[r²SCAN] CaLaPt2 (space group Amm2) (remark: metallic, and in good metals electrons carry most of the heat): κel at 300 K from the Wiedemann–Franz relation = 38 W/mK, ratio of bulk modulus to shear modulus = 2.73, compressional wave velocity = 3.48 km s⁻¹, vt = 1.73 km s⁻¹, average elastic wave velocity vm = 1.94 km s⁻¹, Debye temperature = 200 K, minimum lattice thermal conductivity = 0.46 W/mK
[r²SCAN] TaRhZn2 (space group P4mm, #99) (remark: metallic, and in good metals electrons carry most of the heat): κel at 300 K from the Wiedemann–Franz relation = 16 W/mK, ratio of bulk modulus to shear modulus = 2.24, compressional wave velocity = 4.65 km s⁻¹, vt = 2.46 km s⁻¹, average elastic wave velocity vm = 2.75 km s⁻¹, Debye temperature = 333 K, minimum lattice thermal conductivity = 0.88 W/mK
[r²SCAN] Y3Sc2Cu3 (space group Immm) (remark: metallic, and in good metals electrons carry most of the heat): κel at 300 K from the Wiedemann–Franz relation = 14 W/mK, ratio of bulk modulus to shear modulus = 1.85, compressional wave velocity = 4.72 km s⁻¹, vt = 2.64 km s⁻¹, average elastic wave velocity vm = 2.94 km s⁻¹, Debye temperature = 314 K, minimum lattice thermal conductivity = 0.71 W/mK
[r²SCAN] Pt3CuAg2 (space group P-3m1) (remark: metallic, and in good metals electrons carry most of the heat): κel at 300 K from the Wiedemann–Franz relation = 190 W/mK, ratio of bulk modulus to shear modulus = 3.00, compressional wave velocity = 4.19 km s⁻¹, vt = 2.01 km s⁻¹, average elastic wave velocity vm = 2.26 km s⁻¹, Debye temperature = 272 K, minimum lattice thermal conductivity = 0.74 W/mK
[r²SCAN] Pd3ZnIn2 (space group P4/mmm, #123) (remark: metallic, and in good metals electrons carry most of the heat): κel at 300 K from the Wiedemann–Franz relation = 69 W/mK, ratio of bulk modulus to shear modulus = 3.94, compressional wave velocity = 4.26 km s⁻¹, vt = 1.86 km s⁻¹, average elastic wave velocity vm = 2.10 km s⁻¹, Debye temperature = 246 K, minimum lattice thermal conductivity = 0.69 W/mK
[r²SCAN] Y2Zn3Al (space group Cm, #8) (remark: metallic, and in good metals electrons carry most of the heat): κel at 300 K from the Wiedemann–Franz relation = 19 W/mK, ratio of bulk modulus to shear modulus = 1.44, compressional wave velocity = 5.07 km s⁻¹, vt = 3.04 km s⁻¹, average elastic wave velocity vm = 3.37 km s⁻¹, Debye temperature = 369 K, minimum lattice thermal conductivity = 0.84 W/mK
[r²SCAN] Sr2Au3ZnGe4 (space group P-4m2) (remark: metallic, and in good metals electrons carry most of the heat): κel at 300 K from the Wiedemann–Franz relation = 24 W/mK, ratio of bulk modulus to shear modulus = 3.18, compressional wave velocity = 3.55 km s⁻¹, vt = 1.67 km s⁻¹, average elastic wave velocity vm = 1.88 km s⁻¹, Debye temperature = 202 K, minimum lattice thermal conductivity = 0.50 W/mK
[r²SCAN] SrCo2Ge2 (space group I4/mmm, #139) (remark: metallic, and in good metals electrons carry most of the heat): κel at 300 K from the Wiedemann–Franz relation = 45 W/mK, ratio of bulk modulus to shear modulus = 1.35, compressional wave velocity = 4.65 km s⁻¹, vt = 2.84 km s⁻¹, average elastic wave velocity vm = 3.14 km s⁻¹, Debye temperature = 357 K, minimum lattice thermal conductivity = 0.84 W/mK
[r²SCAN] HfRhPt (space group P63/mmc) (remark: metallic, and in good metals electrons carry most of the heat): κel at 300 K from the Wiedemann–Franz relation = 16 W/mK, ratio of bulk modulus to shear modulus = 5.08, compressional wave velocity = 4.15 km s⁻¹, vt = 1.64 km s⁻¹, average elastic wave velocity vm = 1.86 km s⁻¹, Debye temperature = 218 K, minimum lattice thermal conductivity = 0.64 W/mK
[r²SCAN] Sr2PtAgN (space group P4/mmm, #123) (remark: metallic, and in good metals electrons carry most of the heat): κel at 300 K from the Wiedemann–Franz relation = 64 W/mK, ratio of bulk modulus to shear modulus = 2.00, compressional wave velocity = 3.96 km s⁻¹, vt = 2.17 km s⁻¹, average elastic wave velocity vm = 2.42 km s⁻¹, Debye temperature = 255 K, minimum lattice thermal conductivity = 0.58 W/mK
[r²SCAN] Pd5HgAs (space group P4/mmm) (remark: metallic, and in good metals electrons carry most of the heat): κel at 300 K from the Wiedemann–Franz relation = 79 W/mK, ratio of bulk modulus to shear modulus = 3.31, compressional wave velocity = 4.30 km s⁻¹, vt = 2.00 km s⁻¹, average elastic wave velocity vm = 2.25 km s⁻¹, Debye temperature = 264 K, minimum lattice thermal conductivity = 0.72 W/mK
[r²SCAN] TiRh2Cu (space group P4/mmm, #123) (remark: metallic, and in good metals electrons carry most of the heat): κel at 300 K from the Wiedemann–Franz relation = 22 W/mK, ratio of bulk modulus to shear modulus = 2.48, compressional wave velocity = 5.88 km s⁻¹, vt = 3.01 km s⁻¹, average elastic wave velocity vm = 3.37 km s⁻¹, Debye temperature = 422 K, minimum lattice thermal conductivity = 1.2 W/mK
[r²SCAN] ScZr3N4 (space group Pm-3m) (remark: metallic, and in good metals electrons carry most of the heat): κel at 300 K from the Wiedemann–Franz relation = 58 W/mK, ratio of bulk modulus to shear modulus = 1.49, compressional wave velocity = 8.57 km s⁻¹, vt = 5.10 km s⁻¹, average elastic wave velocity vm = 5.65 km s⁻¹, Debye temperature = 737 K, minimum lattice thermal conductivity = 2.0 W/mK
[r²SCAN] MgNiP (space group P4/nmm, #129) (remark: metallic, and in good metals electrons carry most of the heat): κel at 300 K from the Wiedemann–Franz relation = 27 W/mK, ratio of bulk modulus to shear modulus = 1.88, compressional wave velocity = 6.64 km s⁻¹, vt = 3.71 km s⁻¹, average elastic wave velocity vm = 4.13 km s⁻¹, Debye temperature = 510 K, minimum lattice thermal conductivity = 1.3 W/mK
[r2SCAN+rVV10] ScBi (space group P63/mmc, #194) (remark: metallic, and in good metals electrons carry most of the heat): κe at 300 K (Wiedemann–Franz, r2SCAN) = 31 W/mK, ratio of bulk modulus to shear modulus = 1.66, compressional wave velocity = 3.91 km s⁻¹, vt = 2.26 km s⁻¹, average elastic wave velocity vm = 2.51 km s⁻¹, Debye temperature = 248 K, minimum lattice thermal conductivity = 0.52 W/mK
[r²SCAN] In2Al (space group I4/mcm, #140) (remark: metallic, and in good metals electrons carry most of the heat): PBEsol Wiedemann-Franz electronic thermal conductivity κel at 300 K = 76 W/mK, ratio of bulk modulus to shear modulus = 5.81, compressional wave velocity = 3.19 km s⁻¹, vt = 1.19 km s⁻¹, average elastic wave velocity vm = 1.35 km s⁻¹, Debye temperature = 141 K, minimum lattice thermal conductivity = 0.38 W/mK